First-principles data

1. gaseous HfCp2(NEtMe)2: PBE0-D3(BJ) dipole moment μ 0.59 D, E_HOMO -5.26 eV, calculated HOMO–LUMO gap 4.93 eV, ZPE 1024.4 kJ/mol, S°_298 619 J/(mol K), harmonic vibrational frequency of the most intense IR band 2979 1/cm
2. a-InGaZnO4 model prepared by cooling at 270 K/ps, O atom (neighbours Ga at 1.93 Å (which has 4 O), Ga at 2.00 Å (6 O), In at 2.23 Å (5 O), In at 2.55 Å (5 O); 2.48 Å from the defect) at an O vacancy (charge 0; the missing O was bonded to 1 In, 1 Ga and 2 Zn; nearest metals Zn at 1.8 Å, Ga at 1.9 Å, In at 2.0 Å, Zn at 2.5 Å and Zn at 3.7 Å), 1 eV broadening, energy scale calibrated to ZnO's measured peak: r²SCAN with half a core hole (remark: such values missed their lab check; a learned potential made the glass) O K-edge onset energy (σ = 0.25 Mb) 530.72 eV, O K-edge XAS centroid (528–548 eV) 538.69 eV, O K-edge NEXAFS peak position (1st of 3) 533.6 eV, position of the 2nd of 3 oxygen K-edge absorption peaks 537.6 eV, hν at O K-edge XAS peak 3 of 3 539.4 eV
3. a-In–Ga–Zn–O with cation ratio In:Ga:Zn = 5:1:6, O atom (bonded to 2 In and 1 Ga; 2.65 Å from the defect) at an O vacancy holding two H (charge 0; as two H on metals; the missing O was bonded to 3 In; nearest metals In at 2.0 Å, In at 2.4 Å, In at 2.5 Å, In at 2.6 Å and In at 3.1 Å): DFT-r2SCAN (remark: such values missed their lab check; a learned potential made the glass; includes a lasting rearrangement of the glass) C_Q(¹⁷O) 4.93 MHz, EFG asymmetry parameter η 0.26
4. gaseous SiMe3⁻, singlet, anion of: trimethylsilyl radical: ωB97X-D3(BJ) distance from central Si to ligand C 1.948 Å, angle between two Si–C bonds 97 °
5. MoSi2 [I4/mmm], W migration by the vacancy mechanism, on Mo's site, paired with a vacancy of Mo, rich limits set by the pure elements or spontaneous vacancies, ignoring other compounds: optB86b-vdW on r²SCAN geometries (remark: the same calculation in r2SCAN missed its lab check; may not be converged with the cell's size; a structure wasn't relaxed in its final electronic state; diffusion in real samples may be far faster) diffusion activation energy at the equilibrium vacancy concentration under Mo-rich conditions 9.90 eV, diffusion activation energy at the equilibrium vacancy concentration under Si-rich conditions 8.53 eV
6. O-substituted monolayer MoS2 with 2.9 S atoms per nm² replaced, reaction S(surface) + 1/2 O2(g) → O(surface) + 1/2 S2(g), 1.40 nm² cell: RPBE//r²SCAN+rVV10 (remark: not checked against measurements) average reaction energy from zero to this coverage -0.64 eV
7. gaseous ZrI, name: zirconium monoiodide: ωB97X-D3(BJ) (remark: a ground state's spin is unsure) zero-point energy 0.014 eV, ω_harm 233 1/cm
8. aqueous [LaCl2(H2O)7]⁺, capped square antiprismatic, singlet: ωB97M-V/SMD//B3LYP-D4 with no outer waters intrinsic atomic orbital (IAO) charge of the La atom 1.52 e, ⟨q_IAO⟩ of the Cl ligands -0.68 e, IAO group charge averaged over the water ligands 0.12 e, highest IAO charge on any H atom 0.426 e
9. rutile (titanium(IV) oxide), missing titanium atom, charge -3, spin 1/2, about C1 symmetry, nucleus: Ti with 6 O at 1.87 to 2.03 Å, 1.99 Å from the atom with the most spin: r²SCAN on HSE06 geometries (remark: this charge is never the stable one; in a test radical the isotropic part was over 25% off the all-electron value) isotropic part of the ⁴⁷Ti hyperfine tensor 5.63 MHz, ⁴⁷Ti anisotropic hyperfine coupling b (A∥ = a + 2b) -0.23 MHz
10. reaction HF* + O* → OH* + F* on Rh(111): harmonic transition-state theory on rev-vdW-DF2 (remark: this method missed its lab check on barriers; a lower minimum lies just before the saddle) 200 °C forward rate constant per site at unit coverages, log10(k/s⁻¹) 10.5, 300 °C forward rate constant per site at unit coverages, log10(k/s⁻¹) 10.8, 400 °C forward rate constant per site at unit coverages, log10(k/s⁻¹) 10.9
11. Ga dangling bond (two As and one O neighbours) near the interface of Al2O3 on Ga-terminated GaAs(001), 0.8 Å into the GaAs from interface 1, the upper cation-terminated (001) face of GaAs against Al2O3, total charge 0, reaction: Ga-H + HF → Ga-F + H2: DFT-r2SCAN (remark: one path at one site in one model; the start is hardly a minimum; not checked against measurements) ETS − EIS 0.01 eV
12. gas-phase dissociative ionization e⁻ + InMe(PH3) → InMe + PH3⁺ + 2 e⁻: r²SCAN-D4//ωB97X-D3(BJ) (remark: not checked against measurements) reaction threshold energy from thermochemistry at 0 K 9.84 eV
13. ZrSi (zirconium monosilicide) [#63], carbon in an interstitial position: DFT-r2SCAN (remark: not checked against measurements) formation energy relative to the most stable C site in the extreme Zr-rich limit, where a native defect has zero formation energy 2.02 eV, formation energy relative to the most stable C site in the extreme Si-rich limit, where a native defect has zero formation energy 0.00 eV, formation energy above that of the most favorable C site, for chemical potentials at the middle of their allowed range 0.07 eV
14. fluorinated monoclinic HfO2(-111), with 18.3 F per nm², band of the Hf-F stretch of F bonded to Hf (6 modes per cell), 1.3 nm² cell: r²SCAN+rVV10 (remark: not checked against measurements) out-of-plane IR intensity per cell 230 km/mol
15. short-circuited CoSi2(111)/wz-Al0.67Sc0.33N(0001)/CoSi2(111) heterostructure with each electrode terminated by its Si plane, 8 cation planes thick, ordered alloy with zigzag chains of the rarer cation, fluorite-type CoSi2 strained to fit the film, abrupt single-domain model: r²SCAN+rVV10 (remark: not checked against measurements; an electrode reconstructed) Pz(mid-film structure) − Pz(layered hexagonal) at zero field 107.2 μC/cm2, electric flux density D at mid-thickness of the film 107.7 μC/cm2, through-thickness strain in the middle of the film relative to bulk strained to the same in-plane lattice 0.2 %
16. antipolar Pbca phase of HfO2 with 6.25% Si substitution on the cation sublattice, clamped to the polar phase's (001) plane at -2% biaxial strain, in its own lowest orientation, one quasi-random Hf30Si2O64 cell: DFT-PBEsol (remark: not checked against measurements) shortest edge length of the pseudo-cubic unit cell 4.888 Å, intermediate pseudo-cubic cell parameter 5.081 Å, longest pseudocubic axis 5.159 Å
17. a-SiCN:H (21 at.% H, Si46N32C26H28), one HF molecule, at one cell's lowest site, centred 2.07 Å from the nearest atom of the undisturbed glass, closest contact H to N 1.44 Å: rev-vdW-DF2 on r²SCAN+rVV10 geometries (remark: not checked against measurements; the glass is a bond-switching model; for the intact gas, which may also react with the glass) insertion energy (from the gas phase, negative when bound) -0.89 eV
18. TaCl5 on the AlN(0001) surface with 3/4 ML NH2 and 1/4 ML NH3 on the top Al atoms, coverage 1.00 per nm², intact: r²SCAN+rVV10 (remark: the slab has an unscreened polarization field) sum of the net atomic Bader charges over the adsorbate -0.10 e, vacuum level shift upon adsorption 0.61 eV
19. a Ti vacancy in a stack of monoclinic HfO2(010) between TiN(001) electrodes, 4.2 Å inside the electrode from interface 1, at a site bonded to 6 N, 9.4×10¹³ per cm²: DFT-PBEsol (remark: one site in one model; only its sign was checked against measurements) shift in electron barrier height (positive if the EWF increases) 0.00 eV
20. 2H-tungsten(IV) sulfide [#194], indium replacing tungsten: r²SCAN+rVV10 Bader charge of the In atom in charge state 0 1.36 e, Bader charge of the In atom in charge state -2 1.39 e
21. the first transition state in the aqueous cleavage of the Si-Si bond of Si(BH3⁻)(SiH3)(OH)-SiH3 (a cluster model of silicon with boron) by F⁻, 3 further explicit waters, etchant at 1 mol/L, direct path with no adduct; at this point: Si-F forms and Si-Si breaks: B3LYP-D4/C-PCM (remark: continuum solvation is poor at so high a charge) Si-Si bond distance (bond to the leaving group) 3.143 Å, unsigned wavenumber of the imaginary mode 76 1/cm, Si-F distance (forming bond) 1.745 Å, entering group–reaction centre–leaving group angle 170 °
22. YO + Br channel of gas-phase YOBr dissociation: r²SCAN-D4//ωB97X-D3(BJ) (remark: not checked against measurements) energy required to break the bond at T = 0 K 4.18 eV
23. amorphous In-Ga-Zn oxide (In:Ga:Zn = 1:4:1), Ga atom (bonded to 4 O; 2.80 Å from the defect) at interstitial H (charge -1; as a hydroxyl; nearest metals Ga at 2.4 Å, Zn at 2.5 Å, Zn at 2.5 Å, Ga at 2.8 Å and In at 3.0 Å): DFT-r2SCAN (remark: such values missed their lab check; a learned potential made the glass; it may ionize in a larger cell; metals trap two of the electrons, and in HSE06 such forms are almost never as stable as charge +1) ⁷¹Ga C_Q 19.2 MHz, EFG asymmetry parameter η 0.47
24. isolated neutral Rb–Nb diatomic system, lowest electronic state found, spin-unrestricted: scalar-relativistic CCSD(T) (remark: less sure, as one determinant describes the pair poorly; unlike r2SCAN's) N↑ − N↓ at 2.2 Å separation 4, N↑ − N↓ at 2.4 Å separation 4, N↑ − N↓ at 2.6 Å separation 4, N↑ − N↓ at 2.8 Å separation 4